Simulation summary

crystal	case	theory	remark	result
freestanding (-111)-oriented monoclinic ZrO2 (P21/c) thin film with a thickness of 6 cation layers	2×1 cell, bare faces, 2 aluminum in place of zirconium and 1 oxygen vacancy per 89 Å² cell, dopants in the middle layers	r²SCAN+rVV10	not checked against measurements	dopant solution energy with corundum Al2O3 and monoclinic ZrO2 as reservoirs 1.689 eV per Al; doping-induced change in vacuum-level offset (absolute value) 0.06 eV
interstitial Ru in amorphous Ge2As3Se5	total charge +4, EF halfway between the band edges, sample mean over cells with the metal at each cell's lowest-energy site	HSE06 on r²SCAN geometries	not checked against measurements; a learned potential made the glass; charge or spin leaves the guest in some cells; the guest binds to a flaw of the glass in some cells	formation energy with μ_Ru set to the energy of an isolated Ru atom -2.30 eV
Si(100)-(2×1), with one Br on each dimer atom	reacted MoO2Cl2 (turned into BrCl2MoO2 (with Br from the slab, on Si)), coverage 0.85 per nm²	r²SCAN on r²SCAN+rVV10 geometries	other products may be lower	vacuum level (VL) shift due to the adsorbate, referenced to the adsorbate-free surface 0.09 eV
bare Mo(110) substrate	ordered monolayer of the carboxylic acid C12H25NO2 (R-COOH → RCOO* + ½ H2, R = 11-aminoundecyl), coverage 3.58 molecules nm⁻², 1 per surface cell	BEEF-vdW on rev-vdW-DF2 geometries	not checked against measurements	substrate work function before coating 4.79 eV
β-Si3N4(0001) slab with 6.0 F atoms and 6.0 NH groups per nm²	recoil ejection of NH from the surface, kick 25° from the outward normal at a random open azimuth to the group NH as a whole, which has 2 N-Si bonds to the surface and whose N lies 1.32 Å below the highest atom, 1.50 nm² cell at 0 K, one trajectory after a recoil of 11.47 eV	r²SCAN molecular dynamics	-	E_kin,⊥(NH) at t = 5.43 fs 6.82 eV; E_kin,⊥(NH) at t = 11.43 fs 3.30 eV; E_kin,⊥(NH) at t = 20.79 fs 1.55 eV; E_kin,⊥(NH) at t = 32.24 fs 1.51 eV; E_kin,⊥(NH) at t = 42.5 fs 1.74 eV; E_kin,⊥(NH) at t = 53.44 fs 1.79 eV
amorphous gallium-zinc oxide (1:1 Ga:Zn)	Zn atom (bonded to 4 O; 3.80 Å from the defect) at an O vacancy holding one H (charge -1; as H on metal; the missing O was bonded to 1 Ga and 2 Zn; nearest metals Zn at 1.5 Å, Zn at 2.1 Å, Ga at 2.7 Å, Ga at 2.9 Å and Ga at 3.4 Å)	r²SCAN	not checked against measurements; a learned potential made the glass; metals trap two of the electrons; without the cell's charged background, about 0.2 eV higher per unit of positive charge; with the core hole its sign may differ	initial-state contribution to the Zn 1s binding energy shift from the average over Zn atoms in the defect-free film 0.15 eV; Zn 1s binding energy shift in the initial-state approximation, relative to the same atom without the defect -0.12 eV
WZ AlN(0001) between (0001)-oriented ruthenium plates with no voltage across them	8 cation planes thick, hcp Ru strained to fit the film, abrupt single-domain model, with 1 N added for each outermost cation at its top interface, polarized away from the top interface	LDA on r²SCAN+rVV10 geometries	the same calculation in HSE06 missed its lab check	electron barrier height for polarization directed away from the interface 2.87 eV; electron Schottky barrier height with polarization pointing toward the interface 2.80 eV; EF − EV at the interface that the polarisation points away from 1.45 eV; hole injection barrier at the electrode to which the polarization points 1.51 eV
zircon-type HfSiO4	Fe on the Hf site, μ_tot(q = +1) = 7 μB, μ_tot(q = 0) = 6 μB, q = +1 in a metastable atomic configuration	HISS	the spin is unsure; this method missed its lab check	(+1/0) donor level above the valence band 0.80 eV; (+1/0) donor level below the conduction band 7.41 eV